{"formula": "adatom of silicon on the CsCl-type RuSi(110) surface terminated by both Ru and Si atoms", "case": "ideal, unreconstructed surface", "xc": "RPBE + transition-state theory with r2SCAN vibrations", "remark": "the same calculation in r2SCAN missed its lab check on pure metals' adatoms", "log10 of the in-plane defect diffusivity perpendicular to [001] in cm²/s at 300 °C": -5.1, "log10 of the surface diffusion coefficient for mass transport times layer thickness, δD_s in cm³/s, at 100 °C across [001] for the stoichiometric crystal": -17.2, "log10 of the surface diffusion coefficient for mass transport times layer thickness, δD_s in cm³/s, at 300 °C across [001] for the stoichiometric crystal": -14.8, "log10 of the surface diffusion coefficient for mass transport times layer thickness, δD_s in cm³/s, at 400 °C across [001] for the stoichiometric crystal": -14.1}
{"formula": "CH2CO on the (111) surface of platinum", "xc": "RPBE//rev-vdW-DF2", "remark": "the same calculation in rev-vdW-DF2 missed its lab check", "ΔE_ads (negative for stable adsorption) [eV]": -1.09, "formation energy relative to CH4(g), H2O(g) and H2(g) [eV]": 2.86}
{"formula": "amorphous Al2O3 surface bearing 7.2 OH groups per nm²", "case": "trimethylgallium adsorbed, in-plane cell area 1.11 nm²", "xc": "transition-state theory on optB88-vdW//r2SCAN+rVV10", "remark": "not checked against measurements; includes a surface proton's move; one patch of a glass that a learned potential made; the slab has a lower form", "Arrhenius activation energy for molecular desorption (250 °C) [eV]": 1.11, "log10(k_des/s⁻¹) for molecular desorption at 150 °C": 5.1, "log10(k_des/s⁻¹) for molecular desorption at 250 °C": 7.6, "log10(k_des/s⁻¹) for molecular desorption at 350 °C": 9.4, "log10(k_des/s⁻¹) for molecular desorption at 450 °C": 10.6}
{"formula": "amorphous HfO2 surface bearing 6.7 OH groups per nm²", "case": "reaction Si(nBu)(OH)3 → Si(nBu)(OH)2* + OH* (Si(nBu)(OH)3 = butyltrihydroxysilane), in-plane cell area 1.19 nm²", "xc": "r2SCAN+rVV10", "remark": "one patch of a glass that a learned potential made; other bonds change too", "dTS(Si–O) of the bond formed in the reaction [Å]": 1.71, "dTS(O–Hf) of the bond formed in the reaction [Å]": 2.12, "dTS(Si–O) of the bond cleaved in the reaction [Å]": 2.28, "lower bound on the imaginary frequency of the transition state [1/cm]": 88}
{"formula": "InGaZnO4 (amorphous, low density, 4.75 g/cm³)", "case": "In atom (bonded to 5 O; to 6 O without the defect; 2.62 Å from the defect) at an O vacancy holding one H (charge -1; as H on metal; the missing O was bonded to 2 In, 1 Ga and 1 Zn; nearest metals Ga at 1.7 Å, Zn at 2.6 Å, In at 2.6 Å, In at 3.0 Å and Zn at 3.4 Å)", "xc": "HSE06 on r2SCAN geometries", "remark": "such values missed their lab check, which had only other elements; a learned potential made the glass; it may ionize in a larger cell; metals trap two of the electrons, and in HSE06 such forms are almost never as stable as charge +1; includes a lasting rearrangement of the glass", "¹¹⁵In NQCC (C_Q) [MHz]": 265}
{"formula": "OH-terminated α-cristobalite SiO2(101) bearing 4.9 single Si–OH groups per square nanometer", "case": "Si atom (in Cl2HSi; bonded to H and 2 Cl, and to O of the surface) of the adsorbed product of the step O-H* + SiHCl3 → O-SiHCl2* + HCl, at a coverage of 0.61/nm²", "xc": "PBEsol ΔSCF on r2SCAN+rVV10 geometries", "remark": "not checked against measurements; the product may have lower forms", "Si 2p3/2 XPS chemical shift with respect to Si bound to H and 3 Cl in gas-phase SiHCl3 [eV]": -0.26}
{"formula": "bare TiN(100)", "case": "GaCl3 adsorbed, 1.16 nm² cell", "xc": "r2SCAN+rVV10", "remark": "the adsorbed molecule has a nearly broken bond", "shortest adsorbate–surface Cl–Ti distance (Cl of the adsorbate, Ti of the surface) [Å]": 2.44, "largest Ga-Cl bond stretch on adsorption [%]": 27, "net Bader charge of the adsorbed molecule [e]": -1.44}
{"formula": "amorphous mixed oxide of indium, gallium and zinc in the atomic proportions 2:1:2", "case": "In atom (with a share of the trapped electrons; neighbours O at 2.14, 2.18, 2.33 and 2.60 Å; nearest metal In at 2.81 Å; 4.12 Å from the defect) at interstitial H (charge -1; as a hydroxyl; nearest metals Zn at 2.3 Å, Zn at 2.4 Å, In at 2.5 Å, In at 2.7 Å and In at 3.3 Å)", "xc": "r2SCAN ΔSCF", "remark": "not checked against measurements; a learned potential made the glass; metals trap two of the electrons, and in HSE06 such forms are almost never as stable as charge +1; includes a lasting rearrangement of the glass; without the cell's charged background, about 0.2 eV higher per unit of positive charge", "ΔBE(In 3d) relative to the In mean in the defect-free film [eV]": -0.18}
{"formula": "Ni2SrAs2", "sg": "I4/mmm", "case": "r2SCAN-relaxed structure", "xc": "DFT-PBEsol", "Fermi velocity averaged over the Fermi surface [×10⁵ m/s]": 4.73}
{"formula": "isolated neutral V–Mn atom pair", "case": "zero of energy at infinitely separated atoms, lowest electronic state obtained", "xc": "scalar-relativistic PBE0", "remark": "not checked against measurements", "interatomic potential energy U(r) at r = 0.2 Å [eV]": 10692.6, "interatomic potential energy U(r) at r = 0.25 Å [eV]": 6553.7, "interatomic potential energy U(r) at r = 0.3 Å [eV]": 4190.7, "interatomic potential energy U(r) at r = 0.35 Å [eV]": 2809.0, "interatomic potential energy U(r) at r = 0.4 Å [eV]": 1972.0, "interatomic potential energy U(r) at r = 0.45 Å [eV]": 1437.8}
{"formula": "*CH3CH2CH2CH3 → *CH3CH2CH2CH2 + *H on theta-CuAl2(001) (Al-terminated)", "xc": "harmonic transition-state theory on rev-vdW-DF2", "remark": "this method missed its lab check on barriers", "base-10 logarithm of the forward reaction rate constant in s⁻¹ at 200 °C": -1.8, "base-10 logarithm of the forward reaction rate constant in s⁻¹ at 300 °C": 0.6, "base-10 logarithm of the forward reaction rate constant in s⁻¹ at 400 °C": 2.3, "log₁₀(k_−1/s⁻¹), reverse step, per site with θ = 1 for each reacting adsorbate, T = 300 °C": 3.0, "log10 of the reaction probability per gas-surface collision at 300 °C": -11.9}
{"formula": "chlorine incorporated in place of oxygen in an amorphous oxide of In, Ga and Zn in the atomic ratio 2:2:1", "case": "charge +1, as a chloride ion, with Cl bonded to Zn at 2.45 Å, In at 2.59 Å, In at 2.90 Å", "xc": "DFT-r2SCAN", "remark": "a learned potential made the glass", "highest harmonic vibrational frequency of the defect atoms (host fixed) [1/cm]": 239, "Bader partial charge on that chlorine [e]": -0.68}
{"formula": "isolated neutral O–Co atom pair", "case": "zero of energy at infinitely separated atoms, lowest electronic state obtained", "xc": "scalar-relativistic PBE0", "remark": "not checked against measurements", "interatomic potential energy U(r) at r = 0.4 Å [eV]": 865.7, "interatomic potential energy U(r) at r = 0.45 Å [eV]": 601.5, "interatomic potential energy U(r) at r = 0.5 Å [eV]": 419.8, "interatomic potential energy U(r) at r = 0.6 Å [eV]": 213.1, "interatomic potential energy U(r) at r = 0.7 Å [eV]": 114.7, "interatomic potential energy U(r) at r = 0.8 Å [eV]": 64.60}
{"formula": "amorphous-phase Ga2O3", "case": "O atom (bonded to 3 Ga; 3.86 Å from the defect) at an O vacancy (charge +2; the missing O was bonded to 3 Ga; nearest metals Ga at 2.1 Å, Ga at 2.1 Å, Ga at 2.3 Å, Ga at 2.7 Å and Ga at 3.1 Å)", "xc": "LAK on r2SCAN geometries", "remark": "such values missed their lab check; a learned potential made the glass", "NQCC C_Q for ¹⁷O [MHz]": 6.65}
{"formula": "molybdenum film growth reaction Mo(PF3)6(g) + 6 H2(g) → Mo(s) + 4 PF3(g) + 2 PH3(g) + 6 HF(g)", "xc": "ωB97M-V with measured sublimation enthalpies", "remark": "this method missed its lab check", "ΔHr at 298 K [eV]": 5.22}
{"formula": "amorphous In-Ga-Zn oxide (In:Ga:Zn = 3:1:1)", "case": "O atom (bonded to 3 In and 1 Zn; 2.85 Å from the defect) at interstitial H (charge -1; as a hydroxyl; nearest metals In at 2.5 Å, In at 2.6 Å, In at 2.7 Å, Zn at 2.8 Å and In at 2.8 Å)", "xc": "LAK on r2SCAN geometries", "remark": "such values missed their lab check; a learned potential made the glass; metals trap two of the electrons, and in HSE06 such forms are almost never as stable as charge +1; includes a lasting rearrangement of the glass", "NQCC C_Q for ¹⁷O [MHz]": 2.81}